First-principles data

r²SCAN predicts that gallium diffusion by exchange with a vacancy in hexagonal Re (space group P6₃/mmc) (on the Re sublattice, in a pair with one Re vacancy) has a QTAIM charge of Ga in the ground-state configuration of 0.13 e, a magnetic moment of Ga in the lowest-energy state of 0 μ_B, a ground-state relaxation volume of -5.0 Å3 and a nearest gallium-rhenium separation in the lowest-energy state of 2.70 Å.
r2SCAN on HSE06 geometries gives a carbon–fluorine defect pair (C(O)–F(O)) in ordered Hf₀.₅Zr₀.₅O₂ (space group Pc) (polar orthorhombic phase, Hf and Zr in alternate (001) planes, charge 0, spin 1/2, on the O site with 1 Hf and 2 Zr at a mean 2.11 Å and the O site with 2 Hf and 2 Zr at a mean 2.19 Å, about C1 symmetry, nucleus: F with 2 Zr at 2.20 to 2.28 Å, 1 Hf at 2.26 Å and 1 O at 2.44 Å, part of the defect, 2.82 Å from the atom with the most spin) (remark: this charge is never the stable one) a site spin magnetisation (Voronoi-cell integration) of 0.000 electrons.
r2SCAN with HSE06 band edges predicts that Fe on Al's site in Ga7AlAs8 (space group F-43m) (an ordered alloy) (remark: spin-orbit coupling matters here, and is left out; less sure for a partly filled d or f shell; this method missed its lab check) has a transition level ε(0/−) measured from the VBM of 0.73 eV and a transition level ε(0/−) measured down from the CBM of 0.76 eV.
r2SCAN on HSE06 geometries predicts that an aluminum–lanthanum defect pair (Al(Zr)–La(Zr)) in baddeleyite (ZrO₂) (charge -1, spin 1/2, about C1 symmetry, nucleus: La with 7 O at 2.24 to 2.52 Å, part of the defect, 2.5 Å from the atom with the most spin) (remark: this charge is never the stable one; the isotropic part lacks core polarization) has a ¹³⁹La isotropic hyperfine coupling constant of 90.5 MHz and an anisotropic ¹³⁹La hyperfine coupling constant b (A∥ = a + 2b) of 20.7 MHz.
r²SCAN predicts that Si (Fd-3m) with O on 1.56% of the Si sites (7.7×10²⁰ cm⁻³) (periodic array of neutral dopants, at the undoped r2SCAN lattice, site symmetry mm2, no spin-orbit coupling) (remark: not checked against measurements) has a doping-induced valence band edge shift (aligned at the host cores) of -0.089 eV, an unfolded weight at the valence band edge Ev of 80 %, a fraction of the valence band edge state on oxygen of 1.2 %, a CBM energy of the doped crystal relative to the pristine CBM, after alignment at the host cores of 0.024 eV, a Bloch spectral weight of the CB edge of 83 % and an oxygen character of the conduction band edge of 1.2 %.
HISS gives interstitial O near the interface of amorphous Al2O3 on amorphous InGaZnO4 (3.0 Å into the amorphous InGaZnO4 from interface 2, bonded to 1 In + 1 O + 1 Zn at charge 0, bonded to 1 Al + 2 In + 1 Zn at charge -2) (remark: one site in one model; includes a wider rearrangement of the stack; not converged with the cell's size; its depth differs with its charge; the same calculation in HSE06 missed its lab check) an Et − Ev (0/-2), a-InGaZnO₄ of 2.01 eV.
LAK on r2SCAN geometries predicts that an O atom (bonded to 1 Ga and 2 Zn; 3.96 Å from the defect) at an O vacancy holding one H (charge +1; as H on metal; the missing O was bonded to 3 Ga; nearest metals Ga at 1.7 Å, Ga at 2.7 Å, Ga at 2.8 Å, Ga at 3.1 Å and Ga at 3.4 Å) in a-GaZnO (Ga:Zn = 5:1) (remark: such values missed their lab check; a learned potential made the glass) has a C_Q (e²qQ/h) of ¹⁷O of 4.60 MHz.
r2SCAN ΔSCF on r2SCAN+rVV10 geometries gives a surface O atom (bonded to 2 H and Al; donating an H bond to Cl, donating an H bond to O; level with the adsorbate-free surface's top heavy atom) beside intact adsorbed SiCl4 on OH/H₂O-terminated AlN(0001) (3:1, one adsorbate on each top Al atom) (at a coverage of 1.00/nm²) (remark: its lab check passed, but had no case like this; the slab has an unscreened polarization field; the surface is metastable, as it has a lower form; partly dissociated, with a bond stretched by over 18%; the slab's own field lowers the top's lines by roughly 0.55 eV against the substrate's; a bond of the surface opens) a binding energy Eb of the oxygen 1s level with respect to the vacuum level of the surface without adsorbates (calibrated to one measured line) of 537.90 eV.
RPBE on r2SCAN geometries predicts that Be impurity in hexagonal Hf (space group P6₃/mmc) (remark: the same calculation in r2SCAN missed its lab check on differences between solutes) has an equilibrium activation energy for diffusion by the vacancy mechanism, relative to its most stable site of 3.05 eV.
DD-PBE0 on HSE06 geometries gives a gold atom occupying a gallium lattice site in cubic GaAs (charge 0, spin 1, about C3v symmetry, nucleus: As with 3 Ga at 2.43 to 2.46 Å and 1 Au at 2.53 Å, 2.53 Å from the atom with the most spin, mean of 3 alike) (remark: the ground state is unsure; sensitive to the k-mesh; rough, as it's sensitive to the k-mesh) a ⁷⁵As nuclear quadrupole coupling constant of 36.4 MHz.
r2SCAN+rVV10 predicts that a loss peak (mostly the O-H stretch of weakly hydrogen-bonded OH bonded to Si) in the infrared difference spectrum (after less before, reacting groups only, field normal to the surface, 20 cm-1 line width) of the step O-HfCl3* + H2 → O-HfHCl2* + HCl (earlier: HfCl4 binds at O-H and loses Cl as HCl) on α-cristobalite SiO₂(101) surface with 4.9 single silanol groups per nm² (cell area 1.6 nm²) (remark: such values missed their lab check in r2SCAN+rVV10; the product may have lower forms) has a harmonic frequency of 3775 1/cm.
rev-vdW-DF2 on r2SCAN+rVV10 geometries predicts that one Ar atom in amorphous-phase WO₃ (remark: not checked against measurements; a learned potential made the glass; its cells are open ones, with large voids; in some cells one of the path's saddles is unconfirmed, so the barrier may be too low, or a lower path may be missing, or the top is approximate, as no saddle converged) has a median of ETS − E_gas for permeation over 3 cells (TS: highest point of the easiest path through the glass, gas: free-gas reference state) of -0.07 eV.
ωB97M-V/SMD//B3LYP-D4 gives aqueous-phase Si–O bond breaking by OH⁻ in the Si(OH)₃-OC₂H₅ cluster modelling deposited SiO₂ (explicit solvation by 3 further H2O, 1 mol dm⁻³ etchant, by an associative mechanism) (remark: this method missed its lab check) an activation free energy at 25 °C (largest rise from the reactants or any earlier minimum) of 48.3 kJ/mol, a base-10 logarithm of the per-bond Eyring rate in s⁻¹ at 25 °C and an etchant concentration of 1 mol L⁻¹ of 4.3 and a dilute-limit log k at 25 °C (k = second-order Eyring rate constant per bond in M⁻¹ s⁻¹) of 6.0.
G0W0@r2SCAN + r2SCAN+rVV10 relaxation energies gives interstitial phosphorus in zinc-blende CdTe (remark: a lower state may be missing; spin-orbit coupling matters here, and is left out; a charge may not be stable; not converged with the cell's size; not checked against measurements) a transition level ε(2+/+) measured from the VBM of 0.10 eV.
HSE06 ΔSCF on r2SCAN geometries gives the nearest metal to an H on metal at an O vacancy holding one H (charge +1) in amorphous In-Ga-Zn-O (In:Ga:Zn = 1:2:1) (remark: not checked against measurements; a learned potential made the glass; some sites include a lasting rearrangement of the glass) a 1-standard-deviation spread of the Ga 2p XPS chemical shift over the 18 sites at which that atom is gallium of 0.21 eV and a 1-standard-deviation spread of the Zn 2p XPS chemical shift over the 4 sites at which that atom is zinc of 0.36 eV.
r²SCAN predicts that W-site P at the commensurate tetragonal WSi₂(110)/TiN(111) heterointerface, N-terminated on the TiN side (solute at an W site, 0.5 Å from the interface plane, 0.71 nm² of interface per solute atom, matching 4:9 surface unit cells, rotated 0.2°, TiN at 1.2% and 0.4% strain) (remark: not checked against measurements; an idealized interface, with no sites tried inside the TiN) has an energy of the segregated solute minus that of the solute on a substitutional site in bulk WSi₂ of -3.82 eV.